## monoclinic PdTcI$_{6}$ (C2/m)
r²SCAN+rVV10 results
largest local spin moment inside an integration sphere: 2.19 Bohr magnetons

## rhombohedral SrCu$_{3}$ (R-3m)
DFT-r2SCAN results
remark: metallic, and in good metals electrons carry most of the heat
Wiedemann–Franz estimate of κ$_{e}$ at T = 300 K: 84 W m-1 K-1
bulk modulus divided by modulus of rigidity: 2.23
longitudinal sound velocity v$_{L}$: 4.12 km/s
v$_{t}$: 2.18 km/s
Debye sound velocity v$_{D}$: 2.44 km/s
Debye temp.: 268 K
minimum lattice thermal conductivity: 0.65 W m-1 K-1

## orthorhombic Ba$_{2}$ScBi$_{2}$ (Ibam)
r²SCAN+rVV10 results
number of electrons in occupied 5p states per Ba atom: 6.0
centroid of the occupied Ba 5p PDOS (E$_{F}$ = 0): -14.72 eV
number of electrons in occupied 3d states per Sc atom: 1.9
centroid of the occupied Sc 3d PDOS (E$_{F}$ = 0): -1.65 eV
number of electrons in occupied 6s states per Bi atom: 1.8
centroid of the occupied Bi 6s PDOS (E$_{F}$ = 0): -10.91 eV

## Mg4TiTa3N8 (R-3m)
DFT-r2SCAN results
average volume of magnesium atoms by Bader partitioning: 4.6 Å³
average volume of titanium atoms by Bader partitioning: 7.8 Å³
average volume of tantalum atoms by Bader partitioning: 10.1 Å³
average volume of nitrogen atoms by Bader partitioning: 13.4 Å³

## orthorhombic K$_{2}$LaCl$_{5}$ (Pnma)
r²SCAN+rVV10 results
zz component of the K electric-field-gradient tensor in its principal axis system: 0.91 ×10²¹ V/m²
η of the EFG at K: 0.89
unsigned quadrupole coupling constant (QCC) of K: 1.32 MHz
highest nuclear quadrupole resonance frequency of potassium: 0.742 MHz
zz component of the La electric-field-gradient tensor in its principal axis system: -6.47 ×10²¹ V/m²
η of the EFG at La: 0.79

## orthorhombic Ti$_{3}$NiPt$_{2}$GaAl$_{2}$ (Amm2)
DFT-r2SCAN results
3d-projected local density of states at the Fermi level per eV per titanium atom: 0.42
3d-projected local density of states at the Fermi level per eV per nickel atom: 0.18
5d-projected local density of states at the Fermi level per eV per platinum atom: 0.20
4s-projected local density of states at the Fermi level per eV per gallium atom: 0.021
4p-projected local density of states at the Fermi level per eV per gallium atom: 0.067
3p-projected local density of states at the Fermi level per eV per aluminum atom: 0.062

## orthorhombic FeIr$_{5}$Al$_{6}$ (Cmmm)
DFT-r2SCAN results
remark: metallic, and in good metals electrons carry most of the heat
bulk modulus divided by modulus of rigidity: 1.67
longitudinal sound velocity v$_{L}$: 5.93 km/s
v$_{t}$: 3.42 km/s
Debye sound velocity v$_{D}$: 3.80 km/s
Debye temp.: 480 K
minimum lattice thermal conductivity: 1.3 W m-1 K-1

## hexagonal Rb$_{2}$TcH$_{9}$ (P-62m)
DFT-r2SCAN results
ΔE$_{hull}$: 0.0 meV per atom
E$_{coh}$: 2.67 eV atom⁻¹
crystallographic density D$_{x}$: 2.81 g/cm3